DFT results

With DD-PBE0, we obtain for a substitutional fluorine impurity (F_O) in amorphous In-Ga-Zn-O of composition In:Ga:Zn = 2:3:1 (at an O site originally bonded to Ga at 1.85 Å, Ga at 2.02 Å, In at 2.09 Å, Fermi level at the conduction band minimum, against ½F2 and ½O2) (remark: a learned potential made the glass; not checked against measurements; one site in one model) an energy required to form the defect in charge state +1 of -1.17 eV and an energy required to form the defect in charge state -1 of 0.57 eV.

Calculations on AlH(EtCp) adsorbed on Al/Ir-terminated IrAl(110) with RPBE//rev-vdW-DF2 (remark: the same calculation in rev-vdW-DF2 missed its lab check) yield a formation energy w.r.t. Al(s) + CH4(g) + H2(g) of 6.85 eV.

With RPBE//rev-vdW-DF2, we obtain for CH2C(CH)C(CH2)CH2 adsorption on Ru/Si-terminated CsCl-type RuSi(110) (remark: the same calculation in rev-vdW-DF2 missed its lab check) a formation energy relative to CH4(g) and H2(g) of 9.02 eV.

With r2SCAN+rVV10//rev-vdW-DF2, we obtain for Mo(N(CH3)2) on the Mo(111) surface (remark: the same calculation in rev-vdW-DF2 missed its lab check) a formation energy referenced to solid Mo and gas-phase CH4, NH3 and H2 of 0.61 eV.

Calculations on oxygen interstitial (O_i) in amorphous InGaZnO4 (at a site where it rests at charge 0 as a peroxide ion, with O bonded to Ga at 1.88 Å, Zn at 1.98 Å, and O bonded to Zn at 2.02 Å, In at 2.45 Å, Fermi level at the conduction band minimum, against ½O2) with HISS (remark: a learned potential made the glass; not checked against measurements, and a related check on crystals missed; one site in one model; includes a lasting rearrangement of the glass) yield an energy required to form the defect in charge state -2 of -2.35 eV.

With r2SCAN+rVV10//rev-vdW-DF2, we obtain for MoO(HCl)(NH)/β-Mo2N(001) (mixed Mo/N termination) (remark: the same calculation in rev-vdW-DF2 missed its lab check; some starts fell apart, so it may be short-lived) a reaction energy of formation from solid molybdenum and the gases HCl, NH3, H2O and H2 of -1.84 eV.

Calculations on CH3CCH2 adsorbed on the Ni/Si-terminated NiSi(111) surface with RPBE//rev-vdW-DF2 (remark: the same calculation in rev-vdW-DF2 missed its lab check) yield a formation energy relative to CH4(g) and H2(g) of 2.37 eV.

With r2SCAN+rVV10//rev-vdW-DF2, we obtain for CHOH(ads) on nitrogen-terminated ε-TaN(10-11) (remark: the same calculation in rev-vdW-DF2 missed its lab check; some starts fell apart, so it may be short-lived) a formation energy relative to CH4(g), H2O(g) and H2(g) of 0.44 eV.